| crystal | space group | case | theory | surface energy [J/m2] |
|---|---|---|---|---|
| (10-12) CaAl2Si2-type BaCd2As2 surface | - | As-terminated, with Cd beneath | r²SCAN+rVV10 | 0.71 |
| (110) NiMnO2F2 surface | No. 13 | F-terminated, with O beneath | r²SCAN+U | 0.87 |
| ZrRhP | Pnma | (210) surface, ending in P over Zr | r2SCAN meta-GGA | 1.69 |
| (101) BaSi2-type SrGe2 surface | - | SrGe2-terminated, with Ge beneath | r2SCAN meta-GGA | 0.64 |
| (11-20) ordered Cd0.8Zn0.2Se surface | No. 160 | Cd4ZnSe5-terminated, with Cd4ZnSe5 beneath | r²SCAN+rVV10 | 0.45 |
| (001) Pt2CuIn surface | No. 123 | terminated by half a plane of CuIn, with 2 Pt beneath | r2SCAN meta-GGA | 1.59 |
| (001) La6Co13Sn surface | No. 140 | terminated by half a plane of Sn, with 2 La beneath | r2SCAN meta-GGA | 0.94 |
| MgHg3Se4 | I-42m | (101) surface, ending in half a plane of Hg over Se and Hg | r²SCAN+rVV10 | 0.40 |